Simulation summary

Compound; Space group; System; Method; Remark; Formation energy [eV per atom]; observed
PtS4V; P2/m; -; LAK; doubtful: it includes the strain energy of another functional's geometry; -0.65; -
CuMgZn; Imma; -; DFT (PBEsol); -; -0.20; -
Al8La2Mn; P4/mmm; -; MACE-MPA-0 (machine-learned potential); -; -0.28; -
CrS4Ti; Cmmm; -; PET-OMat-S (machine-learned potential); -; -0.80; -
BaCOSi; P3m1; -; SCAN; doubtful: it includes the strain energy of another functional's geometry; -0.96; -
CoEr2Sn2; C2/m; -; DFT (PBE); -; -0.57; -
CoIr; P4mm; -; PET-OMat-S (machine-learned potential); -; 0.05; -
Ag2AuMg3Y3; Amm2; -; r²SCAN+rVV10; doubtful: it includes the strain energy of another functional's geometry; -0.23; -
HfNb3O8; C222; -; DFT-LDA; doubtful: it includes the strain energy of another functional's geometry; -3.06; -
VBGe2; P3m1; -; DFT (PBEsol); -; 0.31; -
ZrHfSi4; F222; -; revPBE; doubtful: it includes the strain energy of another functional's geometry; -0.51; -
AgAu2In; Pmm2; -; DFT (PBE); -; -0.12; -
P3Sb2Tl; P-6m2; -; MACE-MPA-0 (machine-learned potential); -; 0.29; -
NbC; P-6m2; -; PET-OMat-S (machine-learned potential); -; -0.14; NbC (NaCl type, Fm-3m): formation enthalpy = -33.6 kcal/mol (298 K)
CO6Sn2; C222; -; MACE-MPA-0 (machine-learned potential); doubtful: it relaxed to a cell whose proportions differ from the given one's by over 8%; -1.23; -
Ga4Te2SeS; P3m1; -; PBE+D3(BJ); -; -0.42; -
Cl6FeTi; -; two-dimensional (2D) nanosheet; revPBE; -; -1.27; -
S4TaW; P-3m1; -; PBE+D3(BJ); -; -1.06; -
B4LiSn2; Amm2; -; SevenNet-l3i5 (machine-learned potential); doubtful: it includes the strain energy of another functional's geometry; 0.44; -
MoSeTe3W; P3m1; -; DFT-LDA; doubtful: it includes the strain energy of another functional's geometry; -0.28; -
rutile MgF2; P42/mnm; -; PBE+D4; -; -3.52; formation enthalpy = -1124 kJ/mol (298 K, fluorine bomb calorimetry)
Cd3S2Se2Zn; Cmm2; -; DFT (r2SCAN); -; -0.81; -
CaPbTi2O5Te; Amm2; -; DFT (PBE); -; -2.31; -
N2NbZr; P-3m1; -; DFT (PBEsol); -; -1.34; -
Cu6MoNb; P-6m2; -; PET-MAD-S 1.6 (machine-learned potential); -; 0.25; -
CoCuNi; P3m1; -; DFT (PBEsol); doubtful: it includes the strain energy of another functional's geometry; 0.08; -
Fe3GeZr2; P63/mmc; spins ferromagnetic; DFT (r2SCAN); doubtful: it includes the strain energy of another functional's geometry; -0.39; -
AgCu2Ni; R3m; -; DFT (PBE); -; 0.13; -
HfN2Zr; P-6m2; -; DFT-LDA; doubtful: it includes the strain energy of another functional's geometry; -2.37; -
Pb4S2SeTe; Pm; -; MS2; doubtful: it includes the strain energy of another functional's geometry; -0.45; -
Mo2STe7W2; Pm; -; DFT (PBE); doubtful: it includes the strain energy of another functional's geometry; -0.20; -
Ru3Si2Th; P6/mmm; -; LAK; doubtful: it includes the strain energy of another functional's geometry; -0.78; -